r2SCAN predicts that the point defect Te_Sb in Sb4 Th3 (I4̄3d, no. 220) (1/16 substitution) has a cell length a of 9.466 Å, an average distance from the dopant site to its 9 nearest neighbors of 3.405 Å and a relative change in volume per atom of 0.028 %.
r2SCAN predicts that C3 N1 Y8 (R3̄m, no. 166) has a cell length a of 7.180 Å and a cell length c of 18.16 Å.
r2SCAN gives Cd4 Hg3 S6 Se1 (P1, no. 1) a cell length a of 4.201 Å, a b lattice parameter of 9.369 Å and a cell length c of 10.28 Å.
r2SCAN gives Sn substituting for Sb in Ba3Sb2P (P-62m) (12.5% Sn) a cell length a of 9.020 Å, a cell length c of 6.834 Å, an avg. dopant–NN distance of 2.861 Å and a relative change in volume per atom of 0.306 %.